Calculated properties

Formula & Space group & System & experiment & Method & Result \\
\hline
Mn$_2$Fe$_4$AlIn$_5$ & I4/mmm & - & - & DFT-PBEsol & computed band gap 0.00 eV \\
zinc selenide (ZnSe) & - & -1% equibiaxial strain in (110) & unstrained ZnSe (F-43m): band gap = 2.7 eV (bulk) & revPBE0 & computed band gap 3.19 eV \\
Be$_3$CdZn$_2$Se$_6$ & P3m1 & - & - & r2SCAN+D3(BJ)-ATM & formation energy -0.79 eV/atom \\
Cu2HfAs2 & P-3m1 & - & - & DFT-r2SCAN & volume 16.9 Å³/atom \\
Hf$_3$V$_2$In & Cmmm & - & - & r2SCAN+rVV10 & volume 19.4 Å³/atom \\
MgCdO2 & R3m & - & - & MACE-MPA-0 (machine-learned potential) & formation energy -1.91 eV/atom \\
InAlS$_3$ & R3m & +2.25% equibiaxial strain in (0001) & - & M08-SO & computed band gap 4.90 eV \\
Mg$_2$CdZnTe$_4$ & Pmm2 & [010]–[100] shear strain: +3.38% & - & PET-OMAD-S (machine-learned potential) & energy relative to the unstrained cell 0.943 meV/atom; shear stress 0.282 GPa \\